{"compound": "tetragonal Ni4Ti11", "space_group": "P42/mnm", "method": "r²SCAN", "formation energy [eV/atom]": -0.2}
{"compound": "orthorhombic ScAgSrSe2S", "space_group": "Cmcm", "method": "r²SCAN", "formation energy [eV/atom]": -1.6}
{"compound": "La2PdAgSb4", "space_group": "P-4m2", "method": "r2SCAN+rVV10", "formation energy [eV/atom]": -0.9}
{"compound": "monoclinic C4H16CoN11O3", "space_group": "C2/c", "method": "r2SCAN+rVV10", "formation energy [eV/atom]": -0.2}
{"compound": "orthorhombic Tl4RbI5", "space_group": "Immm", "method": "r2SCAN+rVV10", "formation energy [eV/atom]": -0.9}
{"compound": "Li3AlSiO5", "space_group": "Pna21", "method": "r²SCAN", "formation energy [eV/atom]": -2.8}
{"compound": "tetragonal Cu3Ba2O4Br2", "space_group": "I4/mmm", "method": "r2SCAN+U", "formation energy [eV/atom]": -1.7}
{"compound": "LaCrFeC2", "space_group": "I-4m2", "method": "r²SCAN", "formation energy [eV/atom]": -0.1}
{"compound": "hexagonal Al6CoGe2", "space_group": "P-62m", "method": "r²SCAN", "formation energy [eV/atom]": -0.1}
{"compound": "CaWSbO6", "space_group": "C2/c", "method": "r2SCAN+U", "formation energy [eV/atom]": -2.3}
{"compound": "rhombohedral Sn2CuRh4Y", "space_group": "R-3m", "method": "r²SCAN", "formation energy [eV/atom]": -0.6}
{"compound": "tetragonal Pa2BaRb2S7", "space_group": "I4/mmm", "method": "r2SCAN+rVV10", "formation energy [eV/atom]": -1.9}
{"compound": "monoclinic Au2Sr3Ge4", "space_group": "C2/m", "method": "r²SCAN", "formation energy [eV/atom]": -0.7}
{"compound": "tetragonal NiCu2GeTe4", "space_group": "I-42m", "method": "r2SCAN+rVV10", "formation energy [eV/atom]": -0.1}
{"compound": "orthorhombic BiAlSr", "space_group": "Pnma", "method": "r2SCAN+rVV10", "formation energy [eV/atom]": -0.6}
{"compound": "triclinic MnHg2CsI8", "space_group": "P-1", "method": "r2SCAN+U+rVV10", "formation energy [eV/atom]": -0.6}
{"compound": "tetragonal CuNiFe2N", "space_group": "P4/mmm", "method": "r²SCAN", "formation energy [eV/atom]": 0.0}
{"compound": "Sc5NS4", "space_group": "I4/mmm", "method": "r²SCAN", "formation energy [eV/atom]": -2.0}
{"compound": "monoclinic PbRb2Ge2S6", "space_group": "C2/c", "method": "r2SCAN+rVV10", "formation energy [eV/atom]": -0.9}
{"compound": "orthorhombic PbNiSe2O6", "space_group": "Pnma", "method": "r2SCAN+U", "formation energy [eV/atom]": -1.2}
{"compound": "orthorhombic Zr2CaTeO8", "space_group": "Cmmm", "method": "r²SCAN", "formation energy [eV/atom]": -2.8}
{"compound": "tetragonal Ga10MnY2", "space_group": "I4/mmm", "method": "r²SCAN", "formation energy [eV/atom]": -0.3}
{"compound": "monoclinic C11H4O3S2", "space_group": "P21", "method": "r2SCAN+rVV10", "formation energy [eV/atom]": -0.1}
{"compound": "Sc3Co2Ga4", "space_group": "C2/m", "method": "r²SCAN", "formation energy [eV/atom]": -0.5}